Simulation summary

## cubic MgFeIr2 (space group Fm-3m, cubic), (110) slab, 6.4 Å film
hybrid DFT (HSE06) results
remark: doubtful
work function φ: 4.34 eV

## monoclinic NiAu5 (space group C2/m, monoclinic), (100) slab, 4.4 Å film
hybrid DFT (HSE06) results
remark: doubtful: the cell's symmetry or starting geometry may have kept it from a lower structure
work function φ: 5.05 eV

## tetragonal RhGa4 (space group P-42_1c, tetragonal), (001) slab, 9.7 Å film
SCAN results
work function φ: 4.53 eV

## monoclinic Ba2Sr3Ca4 (space group C2/m, monoclinic), (001) slab, 8.6 Å film
DFT (r2SCAN) results
work function φ: 2.58 eV

## cubic Ca6Mg2O (space group Fm-3m, cubic), (111) slab, 11.7 Å film
HISS results
work function φ: 3.36 eV

## Mg2Ir3Sb (space group P-3m1), (10-10) surface, 15.3 Å film
MS0 results
work function φ: 4.20 eV

## Ru3CoAl4 (space group I4/mmm), (100) surface, 4.2 Å film
hybrid DFT (HSE06) results
work function φ: 4.77 eV

## orthorhombic BaBi5 (space group Immm, orthorhombic), (100) slab, 5.1 Å film
DFT (PBEsol) results
remark: doubtful
work function φ: 3.62 eV

## tetragonal SrLa4Ag5 (space group P4/mmm, tetragonal), (110) slab, 8.0 Å film
hybrid DFT (HSE06) results
remark: doubtful: the cells may differ in a second way, such as a distortion that only some of them made, so their differences needn't come from the stated change
work function φ: 2.85 eV

## tetragonal Ca3Ag2 (space group P4/mbm, tetragonal), (100) slab, 4.0 Å film
DFT (PBEsol) results
work function φ: 2.80 eV

## trigonal CoNiCu2 (space group P3m1, trigonal), (11-20) slab, 6.2 Å film
hybrid DFT (HSE06) results
work function φ: 4.20 eV

## TaWSi, film with its surfaces parallel to the (010) planes, about 9 Å thick ({100} on the underlying tetragonal axes), with Nb for the outermost Ta
DFT (r2SCAN) results
work function φ: 3.84 eV

## AlB2-type zirconium diboride, (10-11) slab, 6.5 Å film
DFT (PBEsol) results
work function φ: 4.05 eV
measured: ZrB2 (P6/mmm): work function = 3.7 eV (probably effective work function, thermionic emission)

## monoclinic V5Al2 (space group C2/m, monoclinic), (100) slab, 4.6 Å film
DFT-LDA results
work function φ: 4.02 eV

## YZn2Ga, film with its surfaces parallel to the (10-10) planes, about 7 Å thick (on the ordered crystal's own axes)
hybrid DFT (HSE06) results
work function φ: 2.90 eV

## orthorhombic Pd5Ag3 (space group Fmmm, orthorhombic), (110) slab, 4.5 Å film
hybrid DFT (HSE06) results
work function φ: 4.93 eV